{"formula": "Y₆SiAs₂S₃", "sg": "C2/m, no. 12", "xc": "r2SCAN", "Drude plasma frequency [eV]": 4.21, "Fermi-surface rms average of vF [×10⁵ m/s]": 7.89, "ρ·λ [×10⁻¹⁶ Ω m²]": 22.5, "min. plasma freq. [eV]": 4.15, "largest principal value of ωp [eV]": 4.25, "resistivity–mean free path product along the best axis [×10⁻¹⁶ Ω m²]": 21.4}
{"formula": "SrCaAu₄", "sg": "P6/mmm, no. 191", "xc": "r2SCAN", "elastic modulus c11 [GPa]": 121, "elastic modulus c12 [GPa]": 99.1, "elastic modulus c13 [GPa]": 35.7, "elastic modulus c33 [GPa]": 63.6, "elastic modulus c44 [GPa]": 20.0}
{"formula": "AgBiGe₂O₆", "sg": "C2/c, no. 15", "xc": "r2SCAN", "Vzz(Ag) [×10²¹ V/m²]": -14.2, "EFG asymmetry parameter η at the Ag site": 0.40, "Vzz(Bi) [×10²¹ V/m²]": 8.61, "EFG asymmetry parameter η at the Bi site": 0.51, "Bi NQCC (absolute value) [MHz]": 87.9, "maximum bismuth nuclear quadrupole resonance (NQR) frequency [MHz]": 14.3}
{"formula": "Y4Mg3Fe", "sg": "P4/mmm", "xc": "r2SCAN", "average Bader charge of Y [e]": 1.08, "average Bader charge of Mg [e]": -0.78, "average Bader charge of Fe [e]": -1.99}